Calculated properties

At the PBEsol (partly with r2SCAN force constants) + T-matrix and Boltzmann transport level, the Li<sub>C</sub> defect in 4H-SiC (4H polytype, C k site, charge state -1, off-site Li resembling an interstitial-vacancy pair, free-carrier scattering neglected, directionally averaged) (remark: the same calculation in r2SCAN missed its lab check on dopants that give free carriers; the defect's scattering is probably a little low; from a small supercell, whose images affect the defect strongly) shows a lattice thermal conductivity at 300 K (1e17 defects/cm³) of 424 W/(m K), a lattice thermal conductivity at 300 K (1e18 defects/cm³) of 414 W/(m K), a lattice thermal conductivity at 300 K (1e19 defects/cm³) of 342 W/(m K) and a lattice thermal conductivity at 300 K (1e20 defects/cm³) of 181 W/(m K).